Calculated properties

With RPBE on rescaled PBEsol geometries, we obtain for one additional O atom incorporated in an amorphous VN matrix (begun with parallel moments, mean over cells, most stable site half filled in equilibrium with ideal triplet O2 gas) (remark: not checked against measurements; a most stable site has a host atom moved to another place, and a lower one may have been missed; the glass itself settled at a site, which makes this unsure; the magnetic state may change with the impurity at a site; a learned potential made the glass) a gas pressure at 25 °C as log₁₀(p/bar) of -82.1, a gas pressure at 100 °C as log₁₀(p/bar) of -63.7 and a gas pressure at 400 °C as log₁₀(p/bar) of -31.1.
Calculations on one additional N atom incorporated in an amorphous Ru72B28 matrix (mean over cells, most stable site half filled in equilibrium with ideal N2 gas) with r2SCAN (remark: not checked against measurements; a most stable site has a host atom moved to another place, and a lower one may have been missed; a learned potential made the glass) yield a gas pressure at 25 °C as log₁₀(p/bar) of 18.5, a gas pressure at 100 °C as log₁₀(p/bar) of 16.7 and a gas pressure at 400 °C as log₁₀(p/bar) of 13.3.
With PBEsol on rescaled r2SCAN geometries, we obtain for one additional F atom incorporated in an amorphous Ru80P20 matrix (mean over cells, most stable site half filled in equilibrium with ideal F2 gas) (remark: not checked against measurements; a most stable site has a host atom moved to another place, and a lower one may have been missed; a learned potential made the glass) a gas pressure at 25 °C as log₁₀(p/bar) of -9.4, a gas pressure at 100 °C as log₁₀(p/bar) of -5.9 and a gas pressure at 400 °C as log₁₀(p/bar) of 0.3.
With PBEsol on rescaled r2SCAN geometries, we obtain for one additional O atom incorporated in an amorphous WN matrix (mean over cells, most stable site half filled in equilibrium with ideal triplet O2 gas) (remark: not checked against measurements; a most stable site has a host atom moved to another place, and a lower one may have been missed; the glass itself settled at a site, which makes this unsure; a learned potential made the glass) a gas pressure at 25 °C as log₁₀(p/bar) of -83.3, a gas pressure at 100 °C as log₁₀(p/bar) of -64.6 and a gas pressure at 400 °C as log₁₀(p/bar) of -31.5.